Q: What does DFT-PBE give for the (111) surface of C (Fd-3m) (10.3 Å film, hydrogen-capped)?
A: The surface formation energy with respect to the bulk and H2 molecules is -0.971 J m⁻².